First-principles data

According to DD-r2SCAN, interstitial Cu in alpha-quartz SiO2 (space group P3221) (net spin 0 μB at charge +1 and 1 μB at charge 0) (remark: one charge is never the lowest (negative U)) has a total mass-weighted distortion ΔQ (+1/0) of 9.07 amu^½ Å and a largest atom displacement on changing charge state, +1/0 of 0.93 angstrom.